crystal	space group	method	remark	calculated band gap [eV]	experiment
BaTh2W6Si6C3	Cmmm	r2SCAN	-	0.00	-
Zr28Ti8In8Pb5SnC20Bi6Te	Cm	r2SCAN	-	0.00	-
NaTi2W7Si18N36	P-6m2	r2SCAN	-	0.00	-
VSiN3	P-3m1	HSE06	-	1.25	-
NiIrGe2	Pmn21	r2SCAN+rVV10	-	0.00	-
Nd28C2O41	P3	r2SCAN	4f levels left out	3.59	-
TeSe2	P-3m1	HSE06	-	0.37	-
Ta2CdC	R-3m	PBEsol	-	0.00	-
HgBe2Te3	I-4m2	HSE06	-	1.92	-
ordered Mg0.5Zn0.5O	P3m1	HSE06	-	3.53	Mg0.5Zn0.5O (alloy): band gap = 4.5 eV (film)
K2CuVTe4	Fddd	r2SCAN+rVV10	-	0.32	-
NaAcN2H2	Cm	DD-r2SCANH with spin-orbit coupling	-	3.81	-
Hf5Ti17Sb2O48	P1	HSE06	-	2.04	-
ordered Cd0.5Zn0.5O	Pna2_1	HSE06	-	1.61	-
Co7Si18	R-3m	r2SCAN	-	0.00	-
stannite copper cadmium tin sulfide	-	HSE06	-	1.09	band gap = 1.37 eV
SrAlGeH	P3m1	HSE06	-	1.22	-
Ca3HfSnO7	Cc	HSE06	-	5.06	-
ordered Mg0.75Cd0.25B4	Pm	HSE06	-	0.46	-
TlO(OH)	R3m	r2SCAN+rVV10	-	0.77	-
Bi2GeTe4	R-3m	HSE06	-	1.00	band gap = 0.18 eV
Ba8As2Se5	I4/mmm	HSE06	-	0.00	-
TlBa22BiTh8S56	Cm	r2SCAN+rVV10	-	1.87	-
TaPO5	P-4m2	HSE06	-	3.58	-